{"compound": "MnGa2Te3S", "space_group": "P1", "method": "r2SCAN+rVV10", "magnitude of the S quadrupole coupling constant [MHz]": 16.4, "S NQR frequency ν_NQR (highest line) [MHz]": 8.94}
{"compound": "Cs2LiCu2Br6", "space_group": "C2/m", "method": "r2SCAN+rVV10", "theoretical VBM–CBM gap [eV]": 0.00}
{"compound": "Na3SbS4", "space_group": "I-43m", "method": "r²SCAN", "asymmetry parameter η of the S EFG tensor": 0.00, "magnitude of the S quadrupole coupling constant [MHz]": 32.4, "S NQR frequency ν_NQR (highest line) [MHz]": 16.2}
{"compound": "PtPd6Hf", "space_group": "P4/mmm", "method": "r²SCAN", "reflectance dip wavelength [nm]": 680, "reflectivity at the dip wavelength [%]": 54}
{"compound": "CuBi3S5", "space_group": "C2/m", "method": "r²SCAN", "electron DOS effective mass [m_0]": 0.43, "conduction-band effective DOS at 300 K [cm^-3]": 7.2e+18, "E_CB2 − E_CB1 [eV]": 0.23, "effective hole mass [m_0]": 0.95, "effective hole mass for density of states calculations [m_0]": 1.2, "effective density of states in the valence band at 300 K [cm^-3]": 3.4e+19}
{"compound": "NbCrO4", "space_group": "Pbcn", "method": "r2SCAN+U", "mh* along a [m_0]": 2.1, "hole effective mass along the c axis [m_0]": 2.5, "hole effective mass along the b axis [m_0]": 3.9}
{"compound": "Cu3NiSr2As4", "space_group": "P-4m2", "method": "r²SCAN", "As 4p PDOS per atom integrated over occupied states": 4.1, "As 4p-band center vs. EF (occupied states) [eV]": -3.60}
{"compound": "InNi7P2", "space_group": "I4/mmm", "method": "r²SCAN", "imaginary part of the dielectric constant due to interband transitions at 0.5 eV": 58, "imaginary part of the dielectric constant due to interband transitions at 0.75 eV": 47, "imaginary part of the dielectric constant due to interband transitions at 1 eV": 47, "imaginary part of the dielectric constant due to interband transitions at 1.25 eV": 38, "imaginary part of the dielectric constant due to interband transitions at 1.5 eV": 25, "imaginary part of the dielectric constant due to interband transitions at 2 eV": 17}